Simulation summary

According to r2SCAN+rVV10, a ferroelectric Pca2_1 ZrO₂(111) film sandwiched between Ru(0001) electrodes under short-circuit conditions (6 cation planes thick, hcp Ru strained to fit the film, abrupt single-domain model, polarization counted from cubic fluorite, with 1/2 F added for each outermost cation at its top interface, polarized away from the top interface, at the interface that the polarization points away from) (remark: not checked against measurements) has a density of atomic contacts across the interface between film-side Zr and electrode-side Ru of 8.8 per nm², a minimum Zr(film)–Ru(electrode) interatomic distance d_min of 3.43 Å and a mean contact distance d(Zr_film–Ru_electrode) of 3.64 Å.